| compound | space group | functional | computed SOC-corrected band gap [eV] |
|---|---|---|---|
| La₃Y₂TaN₆ | C2/m | r2SCAN | 0.00 |
| Mg5PdSn | P4/mmm | r2SCAN | 0.00 |
| Y₃BBi | Pm-3m | r²SCAN+rVV10 | 0.00 |
| Ag₂BiGeS₄ | Pmn2₁ | HSE06 | 0.00 |
| Y₂IrAgC | P4/mmm | r2SCAN | 0.00 |
| TlBa2CuO5 | P4/mmm | r2SCAN | 0.00 |
| PuSn₂Sb | P4/mmm | r²SCAN+rVV10 | 0.00 |
| K₃Y₂HfS₆ | C2/m | r2SCAN | 0.00 |